Calculated properties

According to r2SCAN on r2SCAN+rVV10 geometries, a free-standing (110) film of 8 cation layers cut from polar orthorhombic (Pca21) ZrO2 (polar axis c, with 5 H2O taken up on each face per 37 Å² cell) (remark: not checked against measurements; some molecules are loosely bound and turn easily; sensitive to the arrangement of H) has a size of the vacuum-level shift from one face to the other of 0.01 eV.

According to HSE06 on r2SCAN+rVV10 geometries, a freestanding HfO2 membrane with (110) faces and 6 cation layers, derived from the tetragonal P42/nmc polymorph (hkl in the 3.6 × 3.6 × 5.2 Å cell setting, 1 NH3/26 Å² adsorbed on each face) (remark: not checked against measurements; the film left that phase as it relaxed, and what it became depends on the search; sensitive to the arrangement of H) has a size of the vacuum-level shift from one face to the other of 0.00 eV.